Computed values

Formula  Space group  Functional  Result  measured
Fe₂RhGe  F4̄3m, No. 216  GGA-PBE  highest magnetic moment on any atom 2.87 μB; μ_0M_s 1.14 T; unsigned degree of spin polarisation at EF 48 %; energy change from FM to the most stable non-FM ordering 104 meV per magnetic atom  -
NiCl₂  Fd3̄m, No. 227  r2SCAN+U  highest magnetic moment on any atom 1.67 μB; μ_0M_s 0.38 T; energy change from FM to the most stable non-FM ordering 3 meV per magnetic atom  NiCl2 (CdCl2 type, R-3m): ordered moment 2.11 μB (for Ni)
Na₂MnO₂  Cccm, No. 66  r²SCAN  atomic volume 13 Å³/atom  -
Sc₂Ni₂SnTe  P4̄m2, No. 115  GGA-PBE  calculated density 6.53 g cm⁻³; energy above the convex hull of competing phases -39 meV atom⁻¹; crystal binding energy relative to isolated atoms 4.69 eV/atom  -